DFT results

PBEsol+SOC gives half-Heusler PbAuDy a magnetic moment per atom of 1.6 Bohr magnetons per atom.

MVS predicts that ferberite (FeWO4) [P2/c] (+0.75% biaxial strain in the (001) plane) has a magnetic moment per atom of 0.7 Bohr magnetons per atom.

hybrid DFT (HSE06) gives Ni9Co2Mn [P4/mmm] a magnetic moment per atom of 1.3 Bohr magnetons per atom.

WC predicts that TiSc2Ge [Cmcm] has a magnetic moment per atom of 0.7 Bohr magnetons per atom.

DFT (PBEsol) predicts that Cu4LiCo7 [Pmm2] has a magnetic moment per atom of 0.9 Bohr magnetons per atom.

rev-vdW-DF2 gives Ti3MnO8 [R-3m] a magnetic moment per atom of 0.2 Bohr magnetons per atom.

DFT (LDA) predicts that HgCoF2 [R-3m] (moments aligned in the same direction) has a magnetic moment per atom of 0.7 Bohr magnetons per atom.

HLE17 predicts that Cr2O3 (chromia) [Immm] (moments aligned in the same direction) has a magnetic moment per atom of 1.2 Bohr magnetons per atom.

PBEsol+SOC predicts that SnFe6Si [P4/mmm] (FM) has a magnetic moment per atom of 1.4 Bohr magnetons per atom.

DFT (r2SCAN) gives BiCuCo [F-43m] (remark: doubtful) a magnetic moment per atom of 0.6 Bohr magnetons per atom.

DFT (PBEsol) predicts that AuCoY2O6 [R-3] has a magnetic moment per atom of 0.2 Bohr magnetons per atom.

PBEsol+SOC gives Pt2Co3 [P-3m1] a magnetic moment per atom of 1.1 Bohr magnetons per atom.

rev-vdW-DF2 predicts that AlNi5Fe [P4/mmm] (remark: not the ground state) has a magnetic moment per atom of 0.0 Bohr magnetons per atom.

DFT (PBEsol) gives Sn2FeLiO6 [R3] (moments aligned in the same direction) a magnetic moment per atom of 0.5 Bohr magnetons per atom.

PBEsol+SOC gives Ga4Mn [Im-3m] (remark: not the ground state) a magnetic moment per atom of 0.1 Bohr magnetons per atom.

hybrid DFT (HSE06) gives La6Mn2InGaS14 [P3] (spins ferromagnetic) a magnetic moment per atom of 0.4 Bohr magnetons per atom.